Simulation summary

compound & system & functional & remark & energy change on adsorption of the intact molecule (negative if bound) [eV] \\
\hline
amorphous SiO2 with 4.1 OH per nm² & MoO2Cl2 adsorbed on a full inhibitor layer of trimethoxy(phenyl)silane (bound by SiPh(OMe)3 + H* → SiC8H11O2* + CH4O; 2.1 per nm²), less one molecule per cell,, 1.45 nm² cell & ωB97M-V//r2SCAN+rVV10 & not checked against measurements; one patch of a glass that a learned potential made; the reference layer relaxed to a lower form; the slab has a lower form & -1.02 \\
bare tungsten(110) & Mo(CO)6 adsorbed on a full inhibitor layer of hexafluoroacetylacetone (enol) (bound by Hhfac → C5HO2F6* + ½ H2; 2.0 per nm²), less one molecule per cell,, surface cell area 1.48 nm² & rev-vdW-DF2//r2SCAN+rVV10 & not checked against measurements & -3.51 \\
amorphous Si$_3$N$_4$ surface with 4.3 NH$_2$ nm⁻² and 4.3 NH nm⁻² & Mo(CO)6 adsorbed on a full inhibitor layer of butanal (bound by butanal → C4H8O*; 0.9 per nm²), surface cell area 1.16 nm² & ωB97M-V//r2SCAN+rVV10 & not checked against measurements; one patch of a glass that a learned potential made; the slab has a lower form & -0.66 \\